[r²SCAN] Ba2Ag2Sn, (010) surface slab, ≈13-Å-thick layer with the outermost Ag substituted by Au, indices in the ordered crystal's lattice basis: work function = 2.78 eV
[r2SCAN+rVV10] CoNi3Cu4 in R3m, (11-20) surface plane, 6.2 Å thick film: work function = 4.51 eV
[r2SCAN-L] NbSn2S6, substitutional Sb on the Sn site in a sheet, sublattice concentration 1/8: work function = 6.01 eV
[r²SCAN] TaMoFe4 in P-3m1, (10-10) surface plane, 4.0 Å thick film (remark: doubtful): work function = 4.29 eV
[LDA] MoAs2 in C2/m, (010) surface plane, 8.2 Å thick film: work function = 4.72 eV
[mBEEF] Pt7Ag6 in R-3m, (10-11) surface plane, 13.5 Å thick film: work function = 4.84 eV
[HSE] PtAuAg2 in P-6m2, (11-20) surface plane, 8.4 Å thick film: work function = 4.33 eV
[rev-vdW-DF2] Hf4C3N in P4/mmm, (110) surface, 6.9 Å film: work function = 3.64 eV
[r²SCAN] Ti4CSb2, (001) surface slab, ≈14-Å-thick layer with the outermost Ti substituted by Sc, indices in the ordered crystal's lattice basis: work function = 3.16 eV
[HISS] Mn2Zn5 in C2/c, (001) surface plane, 10.2 Å thick film (remark: not the ground state): work function = 3.77 eV
[AM05] Nb4W5Mo in P4/mmm, (110) surface, 9.0 Å film: work function = 4.17 eV
[v2-sregTM] Pd2Ag5 in C2/c, (001) surface plane, 11.0 Å thick film: work function = 4.37 eV
[r2SCAN+SOC] Hf2In5 in P4/mbm, (100) surface plane, 15.3 Å thick film: work function = 3.85 eV
[GGA-PBEsol] Zr4AuGe in P4/mcc, (101) surface plane, 4.2 Å thick film: work function = 3.86 eV
[GGA-PBEsol] SrAu2AgAl2, (11-20) film, about 9 Å thick: work function = 4.06 eV
[BEEF-vdW] TaSe2, substitutional Te on the Se site in a sheet, sublattice concentration 1/24: work function = 5.63 eV